Computed values

- Li$_8$Cu$_2$O$_5$ [I4/m]: r2SCAN net magnetic moment 0.00 μB per atom
- Tl$_2$SrSiS$_4$ [Ama2]: PBE volume 26.9 Å³ per atom